Q: What does DFT (PBE) give for orthorhombic Ge3Pd2Pt4 (Amm2) (remark: doubtful: the cell and its end members may not have kept one structure)?
A: The enthalpy of mixing ΔH_mix from the P-62m end members Pt2Ge and Pd2Ge is -31.20 meV atom⁻¹.

Task: estimate the DFT-LDA result for orthorhombic Ge3Pd4Pt2 (Amm2) (remark: doubtful: it includes the strain energy of another functional's geometry).
Answer: enthalpy of mixing ΔH_mix from the P-62m end members Pt2Ge and Pd2Ge -28.12 meV atom⁻¹